- α-cristobalite SiO₂(101) terminated by 4.9 non-geminal single silanol groups per nm², reaction O-H* + O-ZrCl3* → (O)2ZrCl2* + HCl (later ligand exchange; following O-H* + ZrCl4 → O-ZrCl3* + HCl; the grafted Zr is bonded to one O and one OH of the surface), 1.63 nm² supercell: r2SCAN+rVV10 Bader charge of the reacting O atom at the transition state -1.47 e, Bader charge of the reacting H atom at the transition state 0.48 e, Bader charge of the reacting Zr atom at the transition state 2.53 e, Bader charge of the reacting Cl atom at the transition state -0.54 e